First-principles data

We ran PET-OMat-S (machine-learned potential) on Pd6In2SnSb in P-6m2 and found that its lowest ω_opt(Γ) (< 0 if imaginary) is 34.21 cm-1.
When Rh5TlAl4 in P4/mmm, no. 123 is calculated with DFT (PBEsol), the lowest ω_opt(Γ) (< 0 if imaginary) is 49.96 cm-1.
When CO2 in R-3c, no. 167 (at p = 3 GPa) is calculated with r2SCAN+D3(BJ), the lowest ω_opt(Γ) (< 0 if imaginary) is 50.91 cm-1.
We ran DFT (PBEsol) on Nb2TiTaC4 in P3m1, no. 156 and found that its lowest ω_opt(Γ) (< 0 if imaginary) is 89.97 cm-1.
We ran rVV10 on C18H10Br2N2 in P2_1/c, no. 14 and found that its lowest ω_opt(Γ) (< 0 if imaginary) is 31.84 cm-1.
When V6PdSn in P3, no. 143 is calculated with PET-OMAD-S (machine-learned potential), the lowest ω_opt(Γ) (< 0 if imaginary) is 91.21 cm-1.
We ran DFT-LDA on wurtzite InSb and found that its lowest ω_opt(Γ) (< 0 if imaginary) is 29.30 cm-1.
When Tl2NbSCl5 in I4mm is calculated with PET-MAD-S 1.6 (machine-learned potential), the lowest ω_opt(Γ) (< 0 if imaginary) is -48.38 cm-1.
We ran PET-OMat-S (machine-learned potential) on FeMnNi3 in Imm2, no. 44 and found that its lowest ω_opt(Γ) (< 0 if imaginary) is 119.0 cm-1.
We ran MACE-MPA-0 (machine-learned potential) on Cs2PtCl4IBr in I4mm, no. 107 and found that its lowest ω_opt(Γ) (< 0 if imaginary) is 26.92 cm-1.
We ran MACE-MPA-0 (machine-learned potential) on V2CrFe9 in P4/mmm, no. 123 and found that its lowest ω_opt(Γ) (< 0 if imaginary) is 86.72 cm-1.
We ran DFT (PBEsol) on Mn3Si in P6_3/mmc, no. 194 (remark: not the ground state) and found that its lowest ω_opt(Γ) (< 0 if imaginary) is 147.0 cm-1.
When Mn2FePtNi2 in P4mm, no. 99 is calculated with MACE-MPA-0 (machine-learned potential), the lowest ω_opt(Γ) (< 0 if imaginary) is 82.80 cm-1.
When K2AgAuSe2 in C2/m is calculated with DFT (PBEsol), the lowest ω_opt(Γ) (< 0 if imaginary) is 26.50 cm-1.
We ran SevenNet-0 (machine-learned potential) on Ta2Cr3 in I4/mmm and found that its lowest ω_opt(Γ) (< 0 if imaginary) is 56.49 cm-1.
We ran SevenNet-0 (machine-learned potential) on Cr2Al9 in P2_1/c, no. 14 and found that its lowest ω_opt(Γ) (< 0 if imaginary) is -52.78 cm-1.
When Mo4Ru5Ag in C2/m is calculated with PET-MAD-S 1.6 (machine-learned potential), the lowest ω_opt(Γ) (< 0 if imaginary) is 65.47 cm-1.
When HfTiSi in P4/nmm, no. 129 is calculated with DFT (PBEsol), the lowest ω_opt(Γ) (< 0 if imaginary) is 88.35 cm-1.
When KCs3I4 in Cmmm, no. 65 is calculated with DFT-LDA, the lowest ω_opt(Γ) (< 0 if imaginary) is 16.40 cm-1.
When Ba2AsTaO6 in Fm-3m, no. 225 is calculated with MACE-MPA-0 (machine-learned potential), the lowest ω_opt(Γ) (< 0 if imaginary) is -192.3 cm-1.
We ran r2SCAN meta-GGA on ZrHf2N in P4/nmm, no. 129 and found that its lowest ω_opt(Γ) (< 0 if imaginary) is 65.41 cm-1.
When IrGeTe4 in P2/m, no. 10 is calculated with rVV10, the lowest ω_opt(Γ) (< 0 if imaginary) is 73.69 cm-1.
When Ga2PAs in Cm, no. 8 is calculated with r2SCAN meta-GGA, the lowest ω_opt(Γ) (< 0 if imaginary) is 69.96 cm-1, the average high-frequency dielectric constant is 10.35 and the directionally averaged long-wavelength refractive index is 3.218.
We ran MACE-MPA-0 (machine-learned potential) on LaGeNO2 in Pmma, no. 51 and found that its lowest ω_opt(Γ) (< 0 if imaginary) is -150.4 cm-1.